DFT results

Crystal & System & Theory & Remark & Result \\
\hline
a-HfO$_2$ slab with 6.7 surface OH per nm² & reaction C3H3N2* + H* → imidazole at a full inhibitor layer of imidazole (bound by imidazole + OH* → C3H3N2* + H2O; 3.3 per nm²), 1.19 nm² cell & transition-state theory on rev-vdW-DF2//r2SCAN+rVV10 & r2SCAN+rVV10 missed its lab check on layers' densities and losses; one patch of a glass that a learned potential made; other bonds change too; the loss may only thin the layer & log10 of the net rate per site in s⁻¹ at 150 °C, ignoring competing reactions -3.0; log10 of the net rate per site in s⁻¹ at 250 °C, ignoring competing reactions 1.0; log10 of the net rate per site in s⁻¹ at 350 °C, ignoring competing reactions 3.7; log10 of the net rate per site in s⁻¹ at 450 °C, ignoring competing reactions 5.7 \\
a-SiO$_2$ slab with 4.1 surface OH per nm² & reaction O-H* + Ru(EtCp)2 → O-Ru(EtCp)* + EtCpH (Ru(EtCp)2 = bis(ethylcyclopentadienyl)ruthenium) at a full inhibitor layer of (tert-butyl)(dimethylamino)dimethylsilane (bound by SiMe2(tBu)(NMe2) + H* → SiC6H15* + C2H7N; 2.1 per nm²), less one molecule per cell,, 1.45 nm² cell, gas at 10 Pa & transition-state theory on HSE06-D3(BJ)//r2SCAN+rVV10 & not checked against measurements; a higher saddle may lie on the way; an unconfirmed saddle; one patch of a glass that a learned potential made; the slab has a lower form; with estimated vibrations & log10 of the net rate per site in s⁻¹ at 150 °C, ignoring competing reactions -25.6; log10 of the net rate per site in s⁻¹ at 250 °C, ignoring competing reactions -21.3; log10 of the net rate per site in s⁻¹ at 350 °C, ignoring competing reactions -18.4 \\
Ru (0001), bare & reaction [C6H17N2Si]* + Ru(cymene)(chd) → [C6H17N2Si]Ru(cymene)* + chd (Ru(cymene)(chd) = (1,3-cyclohexadiene)(p-cymene)ruthenium) at a full inhibitor layer of bis(dimethylamino)dimethylsilane (bound by SiMe2(NMe2)2 → SiC6H17N2* + ½ H2; 1.9 per nm²), 1.57 nm² cell, gas at 10 Pa & transition-state theory on optB88-vdW//r2SCAN+rVV10 & not checked against measurements; no saddle was found; the products lie above the transition state; with estimated vibrations & log10 of the net rate per site in s⁻¹ at 150 °C, ignoring competing reactions -26.3; log10 of the net rate per site in s⁻¹ at 250 °C, ignoring competing reactions -20.9; log10 of the net rate per site in s⁻¹ at 350 °C, ignoring competing reactions -17.3 \\
W(110)-(2×1)-O (0.5 ML, threefold hollow sites) & reaction [C4H9S]* + Ru(EtCp)2 → EtCp* + [C4H9S]Ru(EtCp) (Ru(EtCp)2 = bis(ethylcyclopentadienyl)ruthenium) at a full inhibitor layer of butanethiol (bound by BuSH → C4H9S* + ½ H2; 5.3 per nm²), less one molecule per cell,, 1.70 nm² cell, gas at 10 Pa & transition-state theory on optB88-vdW//r2SCAN+rVV10 & not checked against measurements; a lower path may exist; from a constrained structure, not a true saddle; the final products' energy is unknown; the reference layer relaxed to a lower form; with estimated vibrations & log10 of the net rate per site in s⁻¹ at 150 °C, ignoring competing reactions -47.7; log10 of the net rate per site in s⁻¹ at 250 °C, ignoring competing reactions -38.7; log10 of the net rate per site in s⁻¹ at 350 °C, ignoring competing reactions -32.6 \\
clean (100) surface of TiN & reaction [C2H3O2]* + Ru(cymene)(chd) → [C2H3O2]Ru(cymene)* + chd (Ru(cymene)(chd) = (1,3-cyclohexadiene)(p-cymene)ruthenium) at a full inhibitor layer of acetic acid (bound by AcOH → C2H3O2* + ½ H2; 5.6 per nm²), less one molecule per cell,, 1.78 nm² cell, gas at 10 Pa & transition-state theory on optB88-vdW//r2SCAN+rVV10 & not checked against measurements; a higher saddle may lie on the way; a spectator ligand has slipped on or left its metal; from a constrained structure, not a true saddle; with estimated vibrations & log10 of the net rate per site in s⁻¹ at 150 °C, ignoring competing reactions -32.1; log10 of the net rate per site in s⁻¹ at 250 °C, ignoring competing reactions -26.4; log10 of the net rate per site in s⁻¹ at 350 °C, ignoring competing reactions -22.6 \\
Cu (111), bare & reaction [C4H9S]* + AlH3(NMe3) → H* + [C4H9S]AlH2(NMe3) (AlH3(NMe3) = trihydrido(trimethylamine)aluminium) at a full inhibitor layer of butanethiol (bound by BuSH → C4H9S* + ½ H2; 6.1 per nm²), less one molecule per cell,, 1.48 nm² cell, gas at 10 Pa & transition-state theory on optB88-vdW//r2SCAN+rVV10 & not checked against measurements; from a constrained structure, not a true saddle; the top may be a constrained point on the way into the layer; with estimated vibrations & log10 of the net rate per site in s⁻¹ at 150 °C, ignoring competing reactions -1.9; log10 of the net rate per site in s⁻¹ at 250 °C, ignoring competing reactions -0.6; log10 of the net rate per site in s⁻¹ at 350 °C, ignoring competing reactions 0.0 \\